- monoclinic PdMnO4 (P21/c, monoclinic): r2SCAN+U volume 9.8 Å³ per atom
- tetragonal MgK2SiSe4 (I-42m, tetragonal): HSEsol volume 25.8 Å³ per atom